Computed values

DFT (LDA) gives anatase-type TiO2 with Ti-site co-doping by 1 Mg and 1 W per 16 formula units (most favorable arrangement found, no external stress) (remark: the same calculation in r2SCAN+rVV10 missed its lab check; these methods wrongly put other TiO2 phases below rutile) an energy difference ΔE relative to the rutile structure of 1.9 meV per formula unit.
DFT (LDA) predicts that brookite TiO2 with 2 Ca for Ti and 2 O vacancies in 8 formula units (lowest arrangement found, stress-free) (remark: the same calculation in r2SCAN+rVV10 missed its lab check; the rutile cell is probably only metastable; the rutile cell is partly reconstructed; the brookite cell is probably only metastable; the brookite cell is partly reconstructed; these methods wrongly put other TiO2 phases below rutile; the brookite cell's phonons weren't tested) has an energy difference ΔE relative to the rutile structure of -142.3 meV per formula unit.
DFT (LDA) gives α-PbO2-type TiO2 with 1 In for Ti and 1 V for Ti in 16 formula units (lowest arrangement found, stress-free) (remark: the same calculation in r2SCAN+rVV10 missed its lab check; these methods wrongly put other TiO2 phases below rutile; the α-PbO2-type cell's phonons weren't tested) an energy difference ΔE relative to the rutile structure of -40.5 meV per formula unit.
DFT (LDA) gives anatase-type TiO2 with Ti-site co-doping by 1 Dy and 1 Ta per 16 formula units (most favorable arrangement found, no external stress) (remark: the same calculation in r2SCAN+rVV10 missed its lab check; the rutile cell can't hold a distortion that may lower it; these methods wrongly put other TiO2 phases below rutile) an energy difference ΔE relative to the rutile structure of -22.1 meV per formula unit.
DFT-PBEsol predicts that anatase-phase TiO2 with 1 Ti replaced by Dy and 1 O replaced by F in a cell of 16 formula units (most favorable arrangement found, no external stress) (remark: the same calculation in r2SCAN+rVV10 missed its lab check; the rutile cell can't hold a distortion that may lower it; these methods wrongly put other TiO2 phases below rutile) has an energy difference ΔE relative to the rutile structure of -65.8 meV per formula unit.
DFT (LDA) gives anatase-type TiO2 with Ti-site co-doping by 1 Sr and 2 Ta per 16 formula units (most favorable arrangement found, no external stress) (remark: the same calculation in r2SCAN+rVV10 missed its lab check; the rutile cell can't hold a distortion that may lower it; these methods wrongly put other TiO2 phases below rutile) an energy difference ΔE relative to the rutile structure of -28.9 meV per formula unit.
HSE06 on r2SCAN+rVV10 geometries predicts that α-PbO2-type TiO2 with 2 Al for Ti and 2 Cl for O in 8 formula units (lowest arrangement found, stress-free) (remark: the same calculation in r2SCAN+rVV10 missed its lab check; the α-PbO2-type cell is partly reconstructed; these methods wrongly put other TiO2 phases below rutile; the α-PbO2-type cell's phonons weren't tested) has an energy difference ΔE relative to the rutile structure of -41.1 meV per formula unit.
DFT (LDA) predicts that α-PbO2-type TiO2 with 4 Sb for Ti and 1 Ti vacancy in 16 formula units (most favorable arrangement found, no external stress) (remark: the same calculation in r2SCAN+rVV10 missed its lab check; the rutile cell can't hold a distortion that may lower it; these methods wrongly put other TiO2 phases below rutile; the α-PbO2-type cell's phonons weren't tested) has an energy difference ΔE relative to the rutile structure of 10.8 meV per formula unit.
HSE06 on r2SCAN+rVV10 geometries predicts that Gd-doped anatase TiO2 with 1 Gd on the Ti sublattice and 1 H at interstitial sites per 16 f.u. (most favorable arrangement found, no external stress) (remark: the same calculation in r2SCAN+rVV10 missed its lab check; the rutile cell can't hold a distortion that may lower it; the frozen 4f shell biases this method; these methods wrongly put other TiO2 phases below rutile) has an energy difference ΔE relative to the rutile structure of -84.2 meV per formula unit.
HSE06 on r2SCAN+rVV10 geometries gives anatase-phase TiO2 with 1 Ti replaced by In and 1 O replaced by Cl in a cell of 16 formula units (most favorable arrangement found, no external stress) (remark: the same calculation in r2SCAN+rVV10 missed its lab check; the rutile cell can't hold a distortion that may lower it; these methods wrongly put other TiO2 phases below rutile) an energy difference ΔE relative to the rutile structure of -38.0 meV per formula unit.